Computed values

Y$_{5}$Ge$_{2}$Bi$_{2}$ [Cmce, No. 64] by r²SCAN+rVV10, from the Fermi surface => average plasma frequency 1.76 eV
In$_{6}$Se$_{7}$ [P2$_{1}$/m, No. 11], temperature: 300 by Boltzmann equation in PET-MAD, on a structure that the potential relaxed and DFT didn't => coherence (tunnelling) conductivity normalised to total κ$_{L}$ at room temperature (BTE, MLIP force constants) 37.79 %, Γ$_{4ph}$/Γ$_{total}$ of heat-carrying modes (300 K, BTE, ML potential) 13.1 %, MLIP-BTE mean free path Λ$_{50}$ at 50% thermal conductivity accumulation at room temperature 5.5 nm, a-axis lattice thermal conductivity at room temperature (BTE, machine-learned potential) 0.49 W/(m K), lattice contribution to the thermal conductivity along b at room temperature (Boltzmann transport, ML interatomic potential) 0.91 W/(m K), c-axis κ$_{lat}$ at room temperature from Boltzmann transport with a machine-learned force field 0.41 W/(m K)